Computed values

compound; system; method; remark; result
Mg substituting for Sn in free-standing monolayer 1T-SnS₂; -; r2SCAN+rVV10 with spin–orbit coupling; "one charge is never the lowest in HSE06 (negative U); such values missed their lab check"; "(0/-) level relative to the valence band maximum 1.54 eV; (0/-) level's depth below the conduction band minimum 0.42 eV; defect level ε(0/-1) with respect to the vacuum level -5.57 eV; (-/2-) level relative to the valence band maximum 1.28 eV; (-/2-) level's depth below the conduction band minimum 0.68 eV; defect level ε(-1/-2) with respect to the vacuum level -5.83 eV"
sinoite (Si₂N₂O); substitutional zinc impurity at the silicon site (Zn_Si), spin state with total moment 2 μB for defect charge 0 and 1 μB for defect charge -1, metastable form of the defect at charge -1; DD-r2SCAN; -; "(0/-) level relative to the valence band maximum 2.16 eV; (0/-) level's depth below the conduction band minimum 5.89 eV"